Simulation summary

When the reaction Si-F + HCl → Si-Cl + HF of one molecule with one Si-F bond in fluorinated silicate glass (SiOF) containing 7 at.% F (Si36F8O68 cell) (at one 1.58 Å bond picked for a low transition state, with the attacked Si bonded to F at 1.58, O at 1.60, O at 1.61 and O at 1.61 Å, and the leaving F to 1 Si, with the molecule beside it, before it reacts) is calculated with r²SCAN+rVV10 (remark: the glass is a bond-switching model), the Si(attacked)–F(leaving) distance is 1.60 angstrom, the d(Si–Cl) between the attacked atom and the Cl from the molecule is 4.69 angstrom, the distance between the Cl of the molecule and the transferred H is 1.29 angstrom and the leaving F–transferred H separation is 1.95 angstrom.